Computed values

vdW-DF2 gives Hg2Zn3SeS2Te2 (Cm) an energy of mixing from Hg2Zn3Se3Te2 and Hg2Zn3S3Te2 in the Cm structure of 1.807 meV/atom.